First-principles data

- CoAlSi (#129): r2SCAN largest atomic moment 0.59 μB, magnetisation 0.00 T, size of the spin polarisation at Fermi level 0.0 %, lead of parallel spins over the best other order -2 meV per magnetic atom
- HfMnSb (#194): r2SCAN largest atomic moment 3.60 μB, magnetisation 0.62 T, size of the spin polarisation at Fermi level 52 %, lead of parallel spins over the best other order 23 meV per magnetic atom